Computed values

Compound & Space group & Theory & net magnetization [Bohr magnetons per atom] \\
\hline
TlSbP2S6 & P2_1 & r2SCAN & 0.0 \\
LaAcO2Te & Cmcm & r2SCAN+rVV10 & 0.0 \\